According to DFT-LDA, W₄S₅Se₃ in No. 156 (remark: doubtful) has an electron effective mass of 0.39 mₑ. At the rev-vdW-DF2 level, WMo₃Se₈ in No. 187 shows a crystal density of 7.440 g/cm³, an average nearest-neighbor distance ⟨dNN⟩ of 2.541 Å, a lattice constant a of 3.303 Å, a c of 26.07 Å and a Se-site bond length averaged over the 3 nearest neighbours of 2.541 Å. At the GGA-PBE level, fluorite-type PtSn₂ shows a lowest optical-branch frequency at the BZ center (negative for an imaginary mode) of 121.2 1/cm. At the GGA-PBEsol level, Ca₂Pb₃Sn₃ in No. 115 (-0.75% (001) biaxial strain) (remark: doubtful) shows a density of states N(E) averaged over approximately EF ± 0.2 eV of 0.431 states/eV per atom.